Simulation summary

crystal  space group  system  theory  remark  result  experiment
orthorhombic InGa2AlP4  Amm2  -  WC  -  calculated largest gap near E_F 1.253 eV; calculated energy gap between occupied and unoccupied states 1.253 eV  -
orthorhombic Sr4CrMoO8  Cmmm  -  DFT-LDA  -  total magnetic moment per atom 0.14 μ_B/atom  -
orthorhombic PbO2 (lead(IV) oxide)  Pnma  Sn substituting for Pb, 1 in 8  OFR2  -  electronic density of states near the Fermi level (within about 0.4 eV) 0.503 states/eV per atom  -
Zr8C5N  Immm  -  PET-OMAD-S (machine-learned potential)  -  bulk modulus K 169 GPa  -
tetragonal V4MoAl  P4/mmm  -  rMS-RPBEl  -  electronic density of states near the Fermi level (within about 0.4 eV) 0.955 states/eV per atom  -
Zr5Si3N  P63/mcm  -  vdW-DF3-opt1  -  electronic density of states near the Fermi level (within about 0.4 eV) 0.454 states/eV per atom  -
BaPdInSn2  I4mm  -  r2SCAN+SOC  -  calculated bandgap 0.00 eV  -
A15 Nb3Ir  -  -  rev-vdW-DF2  -  electronic density of states near the Fermi level (within about 0.4 eV) 0.770 states/eV per atom  -
SnSi8C  Cm  neutral Si vacancy (site 1 of 8), 30-atom cell  DFT (PBEsol)  -  electronic density of states near the Fermi level (within about 0.4 eV) 0.288 states/eV per atom  -
CsKMg2Sb2  P4mm  -  DFT (r2SCAN)  -  m_h* (harmonic average over directions) 0.527 m_0; modulus of rigidity (Hill average) 11.59 GPa; polycrystalline Young's modulus (Hill) 28.79 GPa; elastic tensor component C11 51.82 GPa; elastic tensor component C12 6.15 GPa; elastic tensor component C13 10.76 GPa  -
Ca2NBr  R-3m  neutral Ca vacancy, 28-atom cell, from the pure elements  DFT (r2SCAN)  -  ΔE_f 5.03 eV  -
orthorhombic Fe3InSn2  Cmmm  -  PBEsol+DMFT  not the ground state  highest long-lived on-site d-electron moment in the paramagnetic (PM) phase 1.692 Bohr magnetons; largest instantaneous d-shell magnetic moment 2.257 Bohr magnetons; quasiparticle mass renormalisation 4.429  -
Mg2GeO4  I41/amd  -  DFT (r2SCAN)  -  calculated largest gap near E_F 4.046 eV; calculated energy gap between occupied and unoccupied states 4.046 eV  Mg2GeO4 (spinel, Fd-3m): optical gap 5.1 eV (film, spectroscopic ellipsometry)
orthorhombic CsKSb3  Fmmm  neutral K vacancy defect, 30-atom cell, from the pure elements  rVV10  doubtful: it includes the strain energy of another functional's geometry  ΔE_f 1.96 eV  -
Zr6PtPd  Pm-3  Ti substituting for Zr, 1 in 24  DFT (PBEsol)  -  electronic density of states near the Fermi level (within about 0.4 eV) 1.119 states/eV per atom  -
MoSi2-type Ti2Pd  I4/mmm  Si substituting for Ti, 1 in 18  r2SCAN+SOC  doubtful: it includes the strain energy of another functional's geometry  energy of substitution -0.43 eV  -
tetragonal Y5RuAg4  P4/mmm  -  HSE12s  -  calculated bandgap 0.00 eV  -
β-tantalum heminitride  -  -  HLE17  -  electronic density of states near the Fermi level (within about 0.4 eV) 0.410 states/eV per atom  -
hexagonal YCuIn  P-62m  (10-10) surface plane, 19.3 Å film  DFT (r2SCAN)  doubtful  electronic density of states near the Fermi level (within about 0.2 eV) 0.582 states/eV per atom  -
orthorhombic Sr2Pd5Au5  Pmmm  -  r2SCAN+SOC  -  electronic density of states near the Fermi level (within about 0.4 eV) 0.438 states/eV per atom  -
BaSeP2O8  C2/m  -  SG4  doubtful  electron band mass 0.99 m_0  -
hexagonal ZnTe (zinc telluride)  P6_422  (11-20) surface plane, 9.2 Å film  HISS  -  calculated bandgap 1.53 eV  bulk ZnTe (F-43m): band gap 2.3 eV (bulk)
orthorhombic Ba3Sr2Pd  Immm  (010) surface plane, 9.3 Å film  DFT (r2SCAN)  -  electron work function 2.41 eV  -
cubic SrYPb6  Fm-3m  -  optB88-vdW  -  ΔE_f -0.37 eV/atom  -
triclinic H3CdSI3  P1  2D sheet, 1 layer  r2SCAN+D3(BJ)  -  ΔE_f -0.43 eV/atom  -
orthorhombic TiV3O8  Immm  -  GAM  doubtful: it includes the strain energy of another functional's geometry  ΔE_f -2.05 eV/atom  -
orthorhombic TlGeI3  Pnma  (010) surface plane, 6.5 Å film  DFT (PBEsol)  -  E_vac − E_VBM 5.90 eV  -
trigonal Ru2CoAl3  P-3m1  Ni substituting for Ru, 1 in 12  vdW-DF2  doubtful: it includes the strain energy of another functional's geometry  energy of substitution -0.27 eV  -
monoclinic Sc5AsSe5  C2/m  (100) surface plane, 17.1 Å film  DFT (PBEsol)  -  electron work function 3.75 eV  -
monoclinic Ta5Ru  C2/m  (100) surface plane, 19.4 Å film  DFT-LDA  doubtful: it includes the strain energy of another functional's geometry  surface energy per unit area 3.73 J m⁻²  -
tetragonal La2ScPt4Al3  P-4m2  neutral Pt vacancy defect (site 1 of 3), 30-atom cell, from the pure elements  hybrid DFT (HSE06)  doubtful: it includes the strain energy of another functional's geometry  ΔE_f 2.28 eV  -
tetragonal GdCu2Si2  I4/mmm  (100) surface plane, 4.0 Å film  DFT (PBEsol)  -  electron spin polarization in an energy window around E_F -11.27 %; largest local spin magnetic moment μ_spin 6.768 Bohr magnetons  -